Computed values

Compound	System	Method	Remark	(+2/+1) charge transition level above the a-Al2O3 VBM [eV]
V_O–2H complex near the interface of a-Al2O3 on a-SiO2	5.2 Å deep in a-Al2O3, measured from interface 1	r2SCAN meta-GGA	one site in one model; one charge is only metastable; the passivant doesn't stay bonded at the defect; includes a wider rearrangement of the stack; the same calculation in HSE06 missed its lab check	5.83